| crystal | symmetry | system | method | wavenumber of the lowest-lying optical phonon at the Brillouin zone centre (negative if imaginary) [cm^-1] |
|---|---|---|---|---|
| TiO2-II | Pbcn | +1% uniaxial strain along [001] | r2SCAN meta-GGA | 144.4 |